Formula  Symmetry  Case  Functional  Remark  ν_harm [cm⁻¹]
wurtzite GaN  P63mc  Cd on Ga's site next to S on N's site, charge 0, Cs symmetry, local vibrational mode: the 2nd highest of 3, in a phonon gap  PBEsol at r²SCAN's lattice  its lab check passed, but had no case like this  409